Calculated properties

| Crystal | System | Functional | Remark | Result |
|---|---|---|---|---|
| 4H-SiC | Ag incorporated on the Si sublattice (AgSi), 4H polytype, 1×10²⁰ cm⁻³ neutral defects on hexagonal Si sites, 3 unpaired electrons each | r2SCAN + T-matrix and Boltzmann transport | this method missed its lab check; leaves out scattering by the defect's spin or reorientation | 300 K lattice thermal conductivity k$_{⊥c}$ 166 W m-1 K-1; κ$_{ph}$(300 K) along c 145 W m-1 K-1 |
| Hf$_{0.5}$Zr$_{0.5}$O$_2$ in the tetragonal P42/nmc phase with 6.25% calcium and 6.25% tungsten substitution on the cation sublattice | cell and ions relaxed to zero stress, single Hf$_{14}$Zr$_{14}$Ca$_2$W$_2$O$_{64}$ SQS cell | DFT-LDA | not checked against measurements; the tetragonal cell is distorted, and is tetragonal only on average | average high-frequency dielectric constant ε$_∞$ 5.40 |